At the DFT (PBE) level, L12 NiPt3 [Pm-3m] (remark: not the ground state) shows a density of 18.38 g/cm³, a mean NN distance of 2.740 angstrom, a lattice constant a of 3.875 angstrom, an average distance from Ni to its 12 nearest neighbors of 2.740 angstrom and an average distance from Pt to its 12 nearest neighbors of 2.740 angstrom.
At the vdW-DF2 level, the (010) surface of Al5GaSb6 [Cm] (19.8 Å film) shows a CBM depth below vacuum of 3.87 eV.
According to DFT (PBE), Pt<sub>3</sub>NiSi<sub>4</sub> [Pm] has a heat of formation of -0.63 eV/atom.
At the DFT (PBEsol) level, ordered Mg<sub>0.75</sub>Zn<sub>0.25</sub>O [Pm-3m] shows a Γ-point frequency of the computational cell's topmost phonon branch of 516.6 1/cm and a mixing enthalpy with respect to Fm-3m MgO and Fm-3m ZnO of -6.070 meV per atom.
According to PW91, B4PN3 [P-43m] has a hole effective mass (harmonic mean over directions) of 0.430 m0.
According to PW91, the SnGe<sub>2</sub>SeTe<sub>2</sub> (010) surface [Cm] (t<sub>film</sub> = 8.5 Å) (remark: doubtful: it includes the strain energy of another functional's geometry) has a surface energy γ of 0.17 J m-2.
According to HSE06 hybrid DFT, the TiSiO<sub>4</sub> (001) surface [P2<sub>1</sub>] (t<sub>film</sub> = 4.8 Å) has an ionisation energy of 7.16 eV.
According to DFT (PBEsol), a film with its surfaces parallel to the (001) planes of SnSb (t ≈ 9 Å, outermost Sn atoms replaced with Ga) has a mean NN distance of 2.857 angstrom, a vertical height h between the lowest and highest atoms of 5.898 angstrom and a substituent–host NN distance in the slab of 2.765 angstrom.
According to r2SCAN meta-GGA, Au<sub>Ir</sub> (site 2 of 2) in VIr<sub>3</sub> [I4/mmm] (sublattice concentration 1/24) has an energy of substitution of 1.20 eV.
At the r2SCAN meta-GGA level, P<sub>N</sub> (next to 3 Hf and 3 Ti) in Ti<sub>2</sub>HfCN<sub>2</sub> [P3m1] (with 12.5% phosphorus) shows a lattice constant a of 3.155 angstrom, a lattice parameter c of 7.647 angstrom, an average bond length at the dopant site (6 nearest neighbors) of 2.388 angstrom and a volume change per atom of 4.822 %.
At the DFT (PBE) level, Br substituting for Te (site 1 of 6) in a sheet of BiSb3Te6 (1 in 12) (remark: doubtful) shows a work function of 4.37 eV.
At the DFT (PBE) level, N substituting for O (site 1 of 2) in Mg2GeO4 [P-3m1] (1 in 16) (remark: doubtful) shows a largest on-site spin moment of 0.476 Bohr magnetons.
According to DFT (PBE), the VPtNi (010) surface [Imm2] (t<sub>film</sub> = 9.1 Å) has a calculated bandgap of 0.00 eV.
According to PBE+D3(BJ), a sheet of ZrSnS2Se2 [P2/m] (1 layer) (remark: doubtful) has a density of states within about 0.2 eV of the Fermi energy of 0.129 states/eV per atom.
At the r²SCAN+SOC level, the β-KBiS<sub>2</sub> (11-20) surface (t<sub>film</sub> = 10.4 Å) (remark: doubtful: it includes the strain energy of another functional's geometry) shows a surface energy γ of 0.45 J m-2.
At the DFT-LDA level, Sb<sub>Ge</sub> in ordered Ge<sub>0.5</sub>Si<sub>0.5</sub>C [P-4m2] (sublattice concentration 1/8) (remark: doubtful: it includes the strain energy of another functional's geometry) shows an energy of substitution of 3.02 eV.
According to rev-vdW-DF2, a nanosheet of Mo<sub>4</sub>S<sub>5</sub>SeTe<sub>2</sub> [Cm] (2 ML) has a calculated min. direct gap of 0.743 eV.
At the rev-vdW-DF2 level, neutral V<sub>N</sub> in Ti<sub>4</sub>ZnSnN<sub>2</sub> [P-6m2] (supercell size: 32 atoms, reference: pure elements) (remark: doubtful: it includes the strain energy of another functional's geometry) shows a defect formation energy of 4.83 eV.
At the DFT (PBEsol) level, the ordered Ge<sub>0.25</sub>Si<sub>0.75</sub> (11-20) surface [P3m1] (d<sub>slab</sub> = 5.8 Å, hydrogen termination) shows a CBM depth below vacuum of 3.06 eV.
According to PBE+D3(BJ), TiSnS<sub>4</sub> [C2/m] has a lattice constant a of 12.68 angstrom, a b-axis length of 3.523 angstrom, a lattice parameter c of 6.244 angstrom, a density of 3.990 g/cm³, a mean NN distance of 2.467 angstrom and a β (conventional cell) of 118.4 °.
According to PBE+D3, the (0001) surface of corundum-type In2O3 [R-3c] (9.7 Å film) has an ionisation energy of 6.67 eV. In experiments on In2O3 (Ia-3), the ionisation energy is 8.15 eV.
According to DFT (PBEsol), W<sub>Ta</sub> in Li<sub>2</sub>TaNbO<sub>6</sub> [R3] (sublattice concentration 1/4) (remark: doubtful) has a net spin magnetic moment per cell of 0.331 Bohr magnetons and a largest on-site spin moment of 0.142 Bohr magnetons.
According to DFT (PBEsol), In<sub>2</sub>YScN<sub>4</sub> [P3m1] has a cell volume per atom of 15.6 Å^3/atom.
At the PBE+D3(BJ) level, WSSe [Cm] shows a heat of formation of -0.75 eV/atom.
According to MACE-MPA-0 (machine-learned potential), Mg<sub>3</sub>TeSe<sub>2</sub> [Cmc2<sub>1</sub>] has a bulk modulus B of 43 GPa.
At the MS2 level, the CsAsF<sub>6</sub> (11-20) surface [R-3] (t<sub>film</sub> = 11.1 Å) shows a CBM depth below vacuum of 3.26 eV.
According to SCAN, ordered PbSe<sub>0.5</sub>S<sub>0.5</sub> [P4/mmm] has a Hill-averaged shear modulus G<sub>H</sub> of 31.23 GPa, an E<sub>Hill</sub> of 79.25 GPa, a Voigt-Reuss-Hill Poisson ratio ν<sub>VRH</sub> of 0.269, a speed of sound (longitudinal, polycrystalline) of 3.548 km/s, a polycrystalline shear wave velocity of 1.995 km/s and a Debye temperature from elastic constants of 218.2 K.
According to r2SCAN meta-GGA, WReO<sub>6</sub> [Fm-3m] has a lattice constant a of 7.572 angstrom.
At the DFT-LDA level, the PbGe (11-20) surface [R-3m] (t<sub>film</sub> = 3.4 Å) shows a surface energy γ of 0.59 J m-2.
At the r2SCAN meta-GGA level, HgMgZn4S4Se2 [Cm] shows a heat of formation of -0.91 eV/atom.
At the DFT (PBEsol) level, neutral Ni<sub>Si</sub> (4-fold site) in CoNiSi<sub>4</sub> [R-3m] (24-atom simulation cell) shows a density of states within about 0.4 eV of the Fermi energy of 0.370 states/eV per atom.
At the PW91 level, the W<sub>4</sub>GaS<sub>8</sub> (001) surface [F-43m] (t<sub>film</sub> = 14.7 Å) shows a density of states within about 0.2 eV of the Fermi energy of 0.485 states/eV per atom.